Computed values

Calculations on Cl incorporated on the O sublattice (ClO) in CdCoC2O6 [R-3] (sublattice concentration 1/24) with r2SCAN yield a cell parameter a of 4.850 angstrom, a lattice parameter c of 15.72 angstrom, a mean shortest interatomic distance from the doping site of 1.800 angstrom and a ΔV/V (per-atom volumes) of 3.571 %. With r2SCAN, we obtain for In substituting for Ca in CaCu2O3 [Pmmn] (1 in 8) a cell parameter a of 4.107 angstrom, a b of 9.993 angstrom, a lattice parameter c of 3.525 angstrom, a mean dopant-site bond length (CN = 6) of 2.215 angstrom and a ΔV/V (per-atom volumes) of -0.832 %. With r2SCAN+D3(BJ), we obtain for Nb incorporated on the Pt sublattice (NbPt) (site 4 of 5) in Pt5S4Se6 [P3m1] (doped with 20% niobium) a cell parameter a of 3.613 angstrom, a lattice parameter c of 27.31 angstrom, a mean dopant-site bond length (CN = 6) of 2.574 angstrom and a ΔV/V (per-atom volumes) of 3.054 %. Calculations on In incorporated on the Ag sublattice (InAg) in SrMg4AgZn2 [R-3m] (sublattice concentration 1/4) with r2SCAN yield a cell parameter a of 4.676 angstrom, a lattice parameter c of 29.45 angstrom, a mean dopant-site bond length (CN = 8) of 2.927 angstrom and a ΔV/V (per-atom volumes) of 1.189 %. With r2SCAN, we obtain for Ni5Ge [C2/m] a cell parameter a of 7.768 angstrom, a b of 3.550 angstrom, a lattice parameter c of 4.956 angstrom, a ρ_calc of 9.325 g/cm3, an average nearest-neighbor distance of 2.452 angstrom and a ∠(a, c) of the conventional cell of 107.5 deg. With r2SCAN, we obtain for Se incorporated on the O sublattice (SeO) (site 3 of 4) in SnGe3O8 [P2/m] (sublattice concentration 1/32) a cell parameter a of 4.532 angstrom, a b of 2.986 angstrom, a lattice parameter c of 9.177 angstrom, a mean dopant-site bond length (CN = 3) of 2.261 angstrom and a ΔV/V (per-atom volumes) of 3.736 %. Calculations on Ru incorporated on the vanadium sublattice (Ru_V) in scandium vanadate (ScVO4) [C2/c] (sublattice concentration 1/4) with r2SCAN yield a cell parameter a of 7.124 angstrom, a b of 10.59 angstrom, a lattice parameter c of 4.952 angstrom, a mean dopant-site bond length (CN = 4) of 1.850 angstrom and a ΔV/V (per-atom volumes) of 0.243 %. Calculations on Si incorporated on the B sublattice (SiB) in MnB2GeO6 [R-3] (sublattice concentration 1/8) with r2SCAN yield a cell parameter a of 4.679 angstrom, a lattice parameter c of 15.08 angstrom, a mean dopant-site bond length (CN = 3) of 1.675 angstrom and a ΔV/V (per-atom volumes) of 4.022 %. Calculations on N incorporated on the O sublattice (NO) in LaIrSbO6 [P312] (sublattice concentration 1/18) with r2SCAN yield a cell parameter a of 5.291 angstrom, a lattice parameter c of 5.183 angstrom, a mean dopant-site bond length (CN = 2) of 1.964 angstrom and a ΔV/V (per-atom volumes) of 0.517 %. Calculations on Ge incorporated on the Ga sublattice (GeGa) in Mn2CoGa [F-43m] (sublattice concentration 1/8) with r2SCAN yield a cell parameter a of 5.899 angstrom, a mean dopant-site bond length (CN = 8) of 2.543 angstrom and a ΔV/V (per-atom volumes) of 0.336 %. Calculations on Bi incorporated on the Te sublattice (BiTe) (4-fold site) in Nb3Sb2Te5 [I-43m] (sublattice concentration 1/20) with r2SCAN yield a cell parameter a of 9.905 angstrom, a mean dopant-site bond length (CN = 4) of 2.987 angstrom and a ΔV/V (per-atom volumes) of 0.303 %. With r2SCAN, we obtain for In2PAs [Cm] a cell parameter a of 14.09 angstrom, a b of 4.249 angstrom and a lattice parameter c of 14.71 angstrom. Calculations on I substituting for Cl in LuWO4Cl [P-1] (1 in 4) with PBEsol yield a cell parameter a of 6.114 angstrom, a b of 6.690 angstrom, a lattice parameter c of 6.757 angstrom, a mean dopant-site bond length (CN = 2) of 2.989 angstrom and a ΔV/V (per-atom volumes) of 1.076 %. Calculations on AuAg2Sn [P4/mmm] with r2SCAN yield a cell parameter a of 4.153 angstrom and a lattice parameter c of 4.382 angstrom. Calculations on α-BaHfP2O8 with r2SCAN yield a cell parameter a of 8.549 angstrom, a b of 5.313 angstrom and a lattice parameter c of 7.890 angstrom. With r2SCAN, we obtain for Ca3Al2Ge4 [C2/m] a cell parameter a of 12.22 angstrom, a b of 4.066 angstrom, a lattice parameter c of 8.609 angstrom, a ρ_calc of 3.870 g/cm3, an average nearest-neighbor distance of 2.684 angstrom and a ∠(a, c) of the conventional cell of 111.2 deg. Experiment gives Cu2HgSnS4 (tetragonal, I-42m) a density of 5.56 g/cm³. Calculations on Cu2HgSnS4 [Fmm2] with r2SCAN yield a cell parameter a of 7.906 angstrom, a b of 7.914 angstrom, a lattice parameter c of 10.92 angstrom, a ρ_calc of 5.588 g/cm3, an average nearest-neighbor distance of 2.358 angstrom and an average distance between Sn and its 4 nearest neighbours of 2.442 angstrom. With PBEsol, we obtain for Sc incorporated on the Gd sublattice (ScGd) (site 1 of 3) in monoclinic gadolinium(III) oxide [C2/m] (doped with 16.7% scandium) a cell parameter a of 13.77 angstrom, a b of 3.510 angstrom, a lattice parameter c of 8.606 angstrom, a mean dopant-site bond length (CN = 7) of 2.391 angstrom and a ΔV/V (per-atom volumes) of -3.600 %. Calculations on Hg incorporated on the Al sublattice (HgAl) in yttrium orthoaluminate (YAlO3) [Pnma] (sublattice concentration 1/8) with HSE06 yield a cell parameter a of 5.490 angstrom, a b of 7.416 angstrom, a lattice parameter c of 5.221 angstrom, a mean dopant-site bond length (CN = 6) of 2.162 angstrom and a ΔV/V (per-atom volumes) of 4.906 %. Calculations on Pt incorporated on the Co sublattice (PtCo) in CoNi3Cu4 [P-4m2] (sublattice concentration 1/4) with r2SCAN yield a cell parameter a of 3.586 angstrom, a lattice parameter c of 6.966 angstrom, a mean dopant-site bond length (CN = 12) of 2.558 angstrom and a ΔV/V (per-atom volumes) of 1.376 %. Calculations on Ga2AlAs3 [Cc] with HSE06 yield a cell parameter a of 12.02 angstrom, a b of 6.942 angstrom, a lattice parameter c of 7.720 angstrom, a ρ_calc of 4.719 g/cm3, an average nearest-neighbor distance of 2.457 angstrom and a ∠(a, c) of the conventional cell of 121.3 deg. Calculations on NiCuAl4 [P-3m1] with r2SCAN yield a cell parameter a of 2.801 angstrom, a lattice parameter c of 12.23 angstrom, a ρ_calc of 4.600 g/cm3, an average nearest-neighbor distance of 2.503 angstrom and a separation of the closest pair of atoms of 2.446 angstrom. Calculations on In5Ga2P6As [Cm] with r2SCAN yield a cell parameter a of 13.57 angstrom, a b of 4.102 angstrom, a lattice parameter c of 12.36 angstrom and a ∠(a, c) of the conventional cell of 95.86 deg. Calculations on Ti incorporated on the Ta sublattice (TiTa) in TaW2Mo3 [P4/mmm] (sublattice concentration 1/4) with r2SCAN yield a cell parameter a of 3.169 angstrom, a lattice parameter c of 9.546 angstrom, a mean dopant-site bond length (CN = 8) of 2.771 angstrom and a ΔV/V (per-atom volumes) of -0.510 %.